Crystal & Space group & System & Theory & Remark & Result \\
\hline
Y2SbO2 & I4/mmm & - & PBEsol & - & volume 19 Å³/atom \\
Ti4LiAg & P4/mmm, No. 123 & - & HSE06 & - & density of states within about 0.2 eV of the Fermi level 0.373 states/eV per atom \\
TiIrRhIn & I-4m2 & - & HSE06 & - & density of states within about 0.2 eV of the Fermi level 0.229 states/eV per atom; mean Fermi velocity 7.915 10⁵ m/s \\
Zr3IrCoNiAl3 & P-6, No. 174 & - & WC & - & formation energy -0.7 eV/atom \\
PdPtSn4 & P4/mmm & - & MACE-MPA-0 (machine-learned potential) & - & lowest optical phonon at the zone centre (negative if imaginary) 61.34 cm⁻¹ \\
SnSi3O8 & Pmmm, No. 47 & - & r2SCAN+rVV10 & - & mean electron effective mass 0.38 m_e \\
BiAlSb2S6 & R3m & - & HSE06+D3(BJ) & - & calculated smallest direct gap 1.013 eV; hole mass (harmonic mean over directions) 0.509 m_e \\
MgCd3S2Te2 & Fmm2, No. 42 & - & r2SCAN & - & formation energy -0.8 eV/atom \\
Ac2SH4 & R-3m & - & HSE06 & - & calculated band gap 3.5 eV \\
Ba2CaPbSe4 & P2/m, No. 10 & - & HSE06 & doubtful & hole mass (harmonic mean over directions) 0.587 m_e \\
δ-Al3Ni2 & - & [11-20] axis strained uniaxially by -3% & MACE-MPA-0 (machine-learned potential) & - & volume 14 Å³/atom \\
RbAlSbH & P3m1, No. 156 & - & HLE17 & - & mean electron effective mass 0.16 m_e \\
Cd3Al2Se6 & R3, No. 146 & - & SevenNet-0 (machine-learned potential) & - & bulk modulus 23 GPa \\
Ba2CuZnSn2 & P-6m2, No. 187 & - & optB88-vdW & - & formation energy -0.5 eV/atom \\
ramsdellite TiO2 & Pnma, No. 62 & at p = 20 GPa & HSE06 & - & lowest optical phonon at the zone centre (negative if imaginary) 159.3 cm⁻¹ \\
AgCu7 & Fm-3m & - & PBEsol & - & volume 12 Å³/atom \\